At the HSE06 ΔSCF on r²SCAN+rVV10 geometries level, a surface Hf atom (bonded to 6 O, and to O of the adsorbate; 1.6 Å below the adsorbate-free surface's top heavy atom) beside the adsorbed product of the step O-H* + Hf(MeCp)2Me(OMe) → O-Hf(MeCp)Me(OMe)* + MeCpH on monoclinic HfO<sub>2</sub>(-111) hydroxylated to 2.3 bridged and 2.3 terminal OH groups/nm² (adsorbed at a surface density of 0.76 × 10¹⁴ per cm²) (remark: its lab check passed, but had no case like this; its calibration, in a metal, may not carry over; the product may have lower forms; less sure for a transition metal in a compound) shows a Hf 4f7/2 binding energy (referenced to the vacuum level of the adsorbate-free surface, calibrated to one measured line) of 21.47 eV.